Computed values

| Crystal | Functional | Remark | Result |
|---|---|---|---|
| a-ZrO₂–PtTa interface | r²SCAN | a learned potential made the glass; this method failed a lab check: effective work function on HfO₂ | effective workfunction Φ_eff 4.17 eV |
| AlAs0.875P0.125/AlP0.5Sb0.5 on GaAs(001) | HSE06 with spin–orbit coupling | - | band offset CBM(AlP₀.₅Sb₀.₅) − CBM(AlAs₀.₈₇₅P₀.₁₂₅) -0.0478 eV; band offset VBM(AlAs₀.₈₇₅P₀.₁₂₅) − VBM(AlP₀.₅Sb₀.₅) -0.758 eV; computed Eg(AlAs₀.₈₇₅P₀.₁₂₅) 1.97 eV; computed Eg(AlP₀.₅Sb₀.₅) 1.17 eV |